Calculated properties

Calculations on LiVCoAl (F-43m) (+2.4% biaxial strain in the (001) plane) with HSE06 yield a min. optical phonon freq. at Γ (imag. as negative) of 202.0 1/cm.
Calculations on ThAg2K2S4 (C2/m, no. 12) with PBEsol yield a min. optical phonon freq. at Γ (imag. as negative) of 61.94 1/cm.
With PBEsol, we obtain for VRbTe3 (C2221, no. 20) (fixed CsVTe3 cell) a min. optical phonon freq. at Γ (imag. as negative) of 27.09 1/cm.
With LDA, we obtain for CaSrGe (F-43m, no. 216) a min. optical phonon freq. at Γ (imag. as negative) of 138.9 1/cm.